LiPtCu6 [Fm-3m], spin-orbit: if heavy / the bands' velocities (r2SCAN, with PBEsol's spin-orbit correction) / plasma energy in r2SCAN: 5.22 eV
trirutile Al2TeO6, temperature: 300, grain: 20 / DFT (r2SCAN) / lattice thermal conductivity along c at 300 K by the Boltzmann equation in r2SCAN: 36.09 W/(m K)
CaTi3N4 [R-3m], double counting: following, kelvin: 600, wavelength: 555 / r2SCAN+DMFT at 600 K with no U on the anions / paramagnet's gap in DMFT's optics: 0.0 eV
K3V5O14 [P31m] / DD-RSH-CAM / calculated band gap: 5.18 eV
TiPd3Pt4 [I4/mmm], (112) surface / DFT (r2SCAN) / work function: 4.94 eV
Ca2AuP [Fm-3m] / DFT (r2SCAN) / net moment: 0.00 μB per atom
InGa2P3 [I-4m2] / r2SCAN+rVV10 / volume: 21.8 Å³ per atom
MgZnO2 [Pmc21] / DD-r2SCANH with spin-orbit coupling / calculated band gap: 5.33 eV [experimental value: Mg0.5Zn0.5O (alloy): band gap = 4.5 eV (film, metastable solid solution)]
NaGaGeSi2As2 [R3m], temperature: 300 / r2SCAN+rVV10 / lattice thermal conductivity in its best direction at 300 K by the Boltzmann equation in r2SCAN: 11.48 W/(m K) / mean lattice thermal conductivity with one isotope of each element at 300 K by the Boltzmann equation in r2SCAN: 8.46 W/(m K) / share of the heat-carrying phonons' scattering that is by four-phonon collisions at 300 K by the Boltzmann equation in r2SCAN: 16.7 % / free path beyond which half of the heat is carried at 300 K by the Boltzmann equation in r2SCAN: 30.2 nm / lattice thermal conductivity along a at 300 K by the Boltzmann equation in r2SCAN: 11.48 W/(m K) / lattice thermal conductivity along b at 300 K by the Boltzmann equation in r2SCAN: 11.48 W/(m K)
ScTi4N5 [I4/mmm] / DFT (r2SCAN) / bulk modulus: 274 GPa
YInTe2 [R-3m] / r2SCAN+rVV10 / net moment: 0.00 μB per atom
TaNbV3Ge [P63mc] / DFT (r2SCAN) / shear modulus: 69 GPa / Young's modulus: 185 GPa